[PET-MAD-S 1.6 (machine-learned potential)] monoclinic Cd1 Pb1 S1 Te1 (space group Cm, No. 8) (remark: without LO-TO splitting): highest phonon wavenumber at q = 0 (without LO–TO splitting) = 224 cm⁻¹
[PET-OMat-S (machine-learned potential)] tetragonal Al1 Ru6 Si1 (space group P4/mmm, No. 123): ΔHf = 0.02 eV per atom